Computed values

formula & space group & system & functional & remark & result & observed \\
\hline
RbB$_2$F$_7$ & C2 & - & r²SCAN, of the electrons alone, at long wavelengths & - & n$_{max}$ − n$_{min}$ 0.013; optical index n 1.346 & - \\
ScNi4Tl & F-43m & - & r2SCAN meta-GGA & - & magnetic moment 0.00 μ_B/atom & - \\
HgZn(SeCN)$_4$ & I$\bar{4}$ & - & r²SCAN, of the electrons alone, at long wavelengths & - & optical index n 1.903; n$_{max}$ − n$_{min}$ 0.119 & - \\
Li$_2$Al$_3$O$_4$N & R$\bar{3}$m & - & r2SCAN meta-GGA & - & absorption length at 30.4 nm (TDDFT) 24.0 nm; absorption length at 58.4 nm (TDDFT) 4.9 nm; 30.4 nm reflectivity calculated with time-dependent DFT 1.03 %; 58.4 nm reflectivity calculated with time-dependent DFT 36.4 % & - \\
Rb2ZrAs2 & Ibam & - & r²SCAN+rVV10 & - & ΔH$_f$ -0.85 eV per atom & - \\
orthorhombic tin(II) chloride & - & - & r2SCAN meta-GGA & without LO-TO splitting & top zone-centre optical mode 258 cm-1 & - \\
CoCu2Be2 & I4/mmm & - & r²SCAN+rVV10 & - & atomic volume 9.4 Å³ per atom & - \\
Mg$_2$Ti$_3$B$_2$O$_4$ & P$\bar{6}$m2 & - & HSE06 hybrid DFT & - & calculated density 4.61 g/cm³ & - \\
Li-Mg-Pd-Al compound LiMgPdAl & P4/nmm & - & r2SCAN meta-GGA & - & ħω_p (r²SCAN) 6.73 eV; electrical resistivity of a square nanowire 8 nm wide at room temperature (r2SCAN) 16.7 micro-ohm cm; electrical resistivity due to phonon scattering at 77 K, calculated with Ziman's formula and the r2SCAN functional 0.99 micro-ohm cm; phonon-limited temperature coefficient of resistivity α (r2SCAN, 300 K) 0.38 % per K; r2SCAN Drude scattering time τ at room temperature 15.1 fs; r2SCAN electrical resistivity anisotropy ratio (max/min) 1.47 & - \\
Sr$_2$CdGe$_3$N$_6$ & I$\bar{4}$2d & no spin & r²SCAN+rVV10 & - & atomic volume 13.8 Å³ per atom & - \\
Pb$_2$ThGe$_2$O$_8$ & C2/m & - & r²SCAN+rVV10 & - & ΔH$_f$ -2.23 eV per atom & - \\
LuAlF$_6$ (lutetium aluminum fluoride) & Pca2$_1$ & - & r2SCAN meta-GGA & - & magnetic moment 0.00 μ_B/atom & - \\
Sr-Mg-Sn compound SrMg$_2$Sn$_2$ & I4/mmm & - & r2SCAN meta-GGA & - & atomic volume 28.2 Å³ per atom & - \\
magnesium antimonate & P$\bar{3}$1m & - & r2SCAN meta-GGA & - & electron effective mass m* 0.34 m_e & - \\
RaRh$_2$Ge$_2$ (radium rhodium germanide) & I4/mmm & - & DFT (PBEsol) & - & electrical resistivity of a square nanowire 8 nm wide at room temperature 26.2 micro-ohm cm & - \\
Na$_2$Pb$_2$O$_3$ (sodium lead oxide) & R3c & - & r2SCAN meta-GGA & - & m$_h$* along the heaviest direction 5.91 m_e; energy separation to the next band at the valence band maximum 0.02 eV; minimum energy separation to the next conduction band for states near the CBM 0.37 eV; minimum energy spacing between the highest and second-highest valence bands near the band edge 0.00 eV; average effective mass of the heavier carrier 1.40 m_e & - \\
KZnP (potassium zinc phosphide) & P6$_3$/mmc & - & r2SCAN meta-GGA & - & Fröhlich polaron mass for holes 0.583 m_e; Fröhlich polaron coupling constant α$_h$ of valence-band holes 0.84; hole Fröhlich polaron binding energy E$_{pol}$ 25.3 meV; mean longitudinal optical phonon energy ħω_LO 31 meV; high-frequency dielectric constant ε$_∞$ used in the polaron model 6.86; static dielectric constant used in the polaron calculation 10.3 & - \\
CoGe2 & Fm-3m & - & r2SCAN meta-GGA & - & magnetic moment 0.00 μ_B/atom & - \\
BaBr2 & R3m & - & r2SCAN meta-GGA & - & calculated density 3.85 g/cm³; decomposition energy (negative if stable) 228 meV per atom; energy of cohesion 3.88 eV per atom & BaBr2 (C23, Pnma): density = 4.781 g/cm³; BaBr2 (Pnma): cohesive energy = 3.97 eV per atom \\
actinium nitride & Fm$\bar{3}$m & - & r²SCAN+rVV10 & - & ΔH$_f$ -1.35 eV per atom & - \\
NaTi$_3$N$_4$ (sodium titanium nitride) & Pmmm & - & r2SCAN meta-GGA & - & calculated bandgap 0.00 eV & - \\
NaTeO$_3$ & R3 & - & r²SCAN, static, by perturbation theory & - & static powder d$_{eff}$ 35.12 pm/V; max. static d$_{eff}$ (all polarizations parallel) 50.21 pm/V & - \\
CaAl$_2$Sb$_2$ (calcium aluminum antimonide) & R$\bar{3}$m & - & HSE06 hybrid DFT & - & calculated bandgap 0.33 eV & - \\
Sr-Pt-Sn compound SrPt$_2$Sn$_3$ & P6/mmm & - & a learned potential, on a structure that the potential relaxed and DFT didn't & - & volume of the MLFF-optimized structure without DFT optimization 22.88 Å³ per atom; MLFF formation energy E$_{form}$ of the MLFF-optimised structure without DFT re-optimisation -0.487 eV per atom; ΔE$_{MLIP}$ vs. competing phases (MLIP-relaxed, not DFT-relaxed) 234 meV per atom & - \\
YBiBr$_6$ (yttrium bismuth bromide) & R3 & temperature: 300, bands: hse06, carriers: holes, doping: 19 & AMSET (r²SCAN's bands fitted to HSE06's, with spin-orbit coupling) & - & ratio of POP to total scattering rate for holes in the pristine crystal at room temperature 93 %; 1/τ$_{POP}$ (holes, pure crystal, 300 K) 452.8 per ps; σ (p = 10¹⁹ cm⁻³, 300 K, AMSET) 2 S/cm; Seebeck coefficient calculated with AMSET at room temperature and a hole concentration of 10¹⁹ cm⁻³ 454 μV K⁻¹ & - \\
Ra2CaBr6 & P-62m & - & r²SCAN+rVV10 & - & calculated density 5.56 g/cm³; decomposition energy (negative if stable) 23 meV per atom; energy of cohesion 4.02 eV per atom & - \\
Ca-Mg-Cd compound CaMgCd & Pnma & - & r²SCAN, from the optical spectrum & - & intraband plasma energy ħω_p 4.44 eV & - \\
Ir-Pt-Be compound IrPtBe$_3$ & I4mm & - & r²SCAN+rVV10 & - & maximum plasma frequency over all directions 6.08 eV; plasma frequency spread Δω$_p$ (max − min) 2.34 eV & - \\
KAlSiTe$_4$ & I222 & - & r²SCAN+rVV10 & - & calculated bandgap 1.11 eV & - \\
Pa3Ni3Sn4 & I-43d & - & r2SCAN meta-GGA & - & ΔH$_f$ -0.52 eV per atom & - \\
Sc$_2$TiO$_5$ (scandium titanium oxide) & Cmcm & - & G0W0 from r²SCAN & - & lowest direct QP gap from one-shot GW starting from r2SCAN 5.49 eV; energy of the minimum direct gap above E$_g$ in r²SCAN-based G₀W₀ 0.08 eV & - \\
SrIn$_3$Ge (strontium indium germanide) & I4mm & - & r2SCAN meta-GGA & - & pressure coefficient of the highest zone-center phonon frequency 7.80 cm⁻¹ per GPa; Gruneisen parameter of the highest-frequency Gamma-point phonon 1.77; pressure coefficient of the highest-frequency Raman mode 7.80 cm⁻¹ per GPa; lowest mode Grüneisen parameter among Γ-point phonons above 50 cm⁻¹ 1.34; bulk modulus K under hydrostatic loading 45 GPa & - \\